crystal, space group, case, theory, remark, result
tetragonal CNTi₂, I4₁/amd, "Al atom occupying a Ti lattice site (Al(Ti)), ordered alloy", PBEsol on r²SCAN geometries, not checked against measurements, dissolution energy of Al with elemental bulk Al and Ti as reference states 2.33 eV
additional molybdenum atom in the amorphous Ni₅₀Zr₅₀ matrix, -, "largest interstitial voids as initial sites, relaxed, arithmetic mean over sites", r2SCAN meta-GGA, not checked against measurements; a learned potential made the glass, heat of solution relative to bulk Mo 0.88 eV; solution energy at the transition state of the lowest-barrier hop (bulk Mo reference) 1.81 eV
trigonal CW₂, P3̄1m, Ni interstitial (Niᵢ), optB86b-vdW on r²SCAN geometries, not checked against measurements, heat of solution of Ni from bulk nickel 2.18 eV
additional ruthenium atom in the amorphous TiO₂ matrix, -, "charge state q = +3, electron chemical potential at midgap, average over the cells' most stable sites", DD-PBE0 on r²SCAN geometries, not checked against measurements; a learned potential made the glass, dissolution energy with respect to a free Ru atom -6.43 eV
hexagonal Si₃Ti₅, P6₃/mcm, Sn atom occupying a Si lattice site (Sn(Si)), RPBE on r²SCAN geometries, not checked against measurements, dissolution energy of Sn with elemental bulk Sn and Si as reference states 1.50 eV
an extra Na atom in silicon-rich hydrogenated amorphous silicon nitride (SiN:H) with 13% H, -, "charge +1, Fermi level at mid-gap, mean over cells' lowest sites", DD-PBE0 on r²SCAN geometries, not checked against measurements; the glass is a bond-switching model, dissolution energy with respect to a free Na atom -1.77 eV
CoSi2, Fm-3m, Pt on Si's site, RPBE on r²SCAN geometries, not checked against measurements, dissolution energy of Pt with elemental bulk Pt and Si as reference states 0.85 eV
tetragonal Al₃Ti, I4/mmm, "C interstitial (Cᵢ), energetically preferred site, C with 4 Al and 2 Ti neighbors, CH₄ as the C source, H₂ released", r²SCAN+rVV10 on rescaled r²SCAN geometries, not checked against measurements, heat of solution without zero-point correction 1.59 eV; heat of solution with the ZPE correction calculated in r2SCAN 1.04 eV
amorphous SiCN:H with a hydrogen content of 39 at.% (simulation cell Si₃₆N₂₂C₂₈H₅₄), -, "one NO molecule, at the minimum-energy site of one simulation cell, centre 2.64 Å from the closest atom of the guest-free glass, closest contact N···H = 2.39 Å", rev-vdW-DF2 on r²SCAN+rVV10 geometries, not checked against measurements; the glass is a bond-switching model; the search can miss sites where the gas takes an electron or reacts, "E_sol (vs. free gas, < 0 if bound) -0.31 eV"
tetragonal NTi₂, P4₂/mnm, "Pt atom occupying a Ti lattice site (Pt(Ti)), Δμi ≤ 0 and vacancy E_f ≥ 0 as the only bounds on the rich limits, no limits from other compounds", PBEsol on r²SCAN geometries, not checked against measurements, "solution energy of Pt under Ti-rich conditions, relative to bulk Pt 2.84 eV; solution energy of Pt under N-rich conditions, relative to bulk Pt 0.63 eV"
interstitial Sc solute atom in hydrogenated amorphous silicon carbonitride SiCN:H (39% H), -, "charge state q = +1, electron chemical potential at midgap, average over the cells' most stable sites", HSE06 on r²SCAN geometries, not checked against measurements; the glass is a bond-switching model, dissolution energy with respect to a free Sc atom -4.44 eV
Cu atom dissolved interstitially in amorphous SiBCN with 8% H content, -, "charge state q = +2, electron chemical potential at midgap, average over the cells' most stable sites", PBEsol on r²SCAN geometries, not checked against measurements; the glass is a bond-switching model; the guest binds to a flaw of the glass in some cells; an electronic state is unsure; the glass settled further in some cells; this method may prefer other sites, heat of solution relative to bulk Cu 1.65 eV; dissolution energy with respect to a free Cu atom -2.43 eV
amorphous SiBCN with 8% H (modelled as Si28B24N54C8H10), -, "one Ne atom, at one cell's lowest site, centred 3.16 Å from the nearest atom of the undisturbed glass, closest contact Ne to H 3.17 Å", r²SCAN+rVV10, not checked against measurements; the glass is a bond-switching model, "E_sol (vs. free gas, < 0 if bound) -0.19 eV; ZPE correction to E_sol 0.01 eV"
organosilicate glass (SiCOH) with two methyl groups to three Si (modelled as Si27C18O45H54), -, "one HF molecule, at one cell's lowest site, centred 2.61 Å from the nearest atom of the undisturbed glass, closest contact H to O 1.69 Å", PBE0-D3(BJ) on r²SCAN+rVV10 geometries, not checked against measurements; the glass is a bond-switching model, "E_sol (vs. free gas, < 0 if bound) -0.46 eV"
tetragonal Al₂Cu, I4/mcm, Mn atom occupying a Cu lattice site (Mn(Cu)), r2SCAN meta-GGA, not checked against measurements, dissolution energy of Mn with elemental bulk Mn and Cu as reference states 0.37 eV
additional zinc atom in the amorphous SiO₂ matrix, -, "charge state q = +2, electron chemical potential at midgap, average over the cells' most stable sites", HSE06 on r²SCAN geometries, not checked against measurements; a learned potential made the glass, dissolution energy with respect to a free Zn atom 1.14 eV
cubic AlRu, Pm3̄m, "nitrogen trapped by the ruthenium vacancy, 2 Al and 3 Ru around N, counting Ru vacancy formation relative to pure Ru, N supplied by NH₃ with loss of H₂", RPBE on rescaled r²SCAN geometries, not checked against measurements, heat of solution without zero-point correction 3.09 eV; heat of solution with the ZPE correction calculated in r2SCAN 2.69 eV
cubic NZr, Fm3̄m, Ru atom occupying a N lattice site (Ru(N)), PBEsol on r²SCAN geometries, not checked against measurements, dissolution energy of Ru with bulk Ru and N₂ as reference states 7.36 eV
cubic CTa, Fm3̄m, "fluorine trapped by the carbon vacancy, F coordination: 6 Ta + 12 C, incl. E_f of the C vacancy, μ_F from F₂(g), μ_C from elemental C", RPBE on rescaled r²SCAN geometries, not checked against measurements, heat of solution without zero-point correction -1.08 eV; heat of solution with the ZPE correction calculated in r2SCAN -1.08 eV
"phosphosilicate glass (P/Si molar ratio 0.125, simulated as Si₃₂P₄O₇₄)", -, "one CO2 molecule, at the minimum-energy site of one simulation cell, centre 2.7 Å from the closest atom of the guest-free glass, closest contact C···O = 2.86 Å", rev-vdW-DF2 on r²SCAN+rVV10 geometries, not checked against measurements; the glass is a bond-switching model; bonds of the glass change, "E_sol (vs. free gas, < 0 if bound) -0.32 eV"
additional ruthenium atom in the amorphous InGaZnO₄ matrix, -, "charge state q = +4, electron chemical potential at midgap, average over the cells' most stable sites", DD-PBE0 on r²SCAN geometries, not checked against measurements; a learned potential made the glass, dissolution energy with respect to a free Ru atom -7.45 eV
an extra Mo atom in amorphous GeO2, -, "charge +3, Fermi level at mid-gap, mean over cells' lowest sites", PBEsol on r²SCAN geometries, not checked against measurements; a learned potential made the glass, heat of solution relative to bulk Mo 0.10 eV; dissolution energy with respect to a free Mo atom -7.02 eV
cubic Mo, Im3̄m, "vacancy-trapped fluorine, fluorine uptake from gaseous F₂ at a site bordered by 5 Mo, counting the cost of creating the vacancy", r2SCAN meta-GGA, not checked against measurements, heat of solution without zero-point correction 1.05 eV; heat of solution with zero-point correction 1.06 eV
orthorhombic Si₂Ti, Fddd, "P interstitial (Pᵢ), preferred site, P chemical potential from P2(g)", r²SCAN+rVV10 on rescaled r²SCAN geometries, "not checked against measurements; a lower, broken-up form of the interstitial isn't counted", heat of solution without zero-point correction 1.09 eV; heat of solution with the ZPE correction calculated in r2SCAN 1.12 eV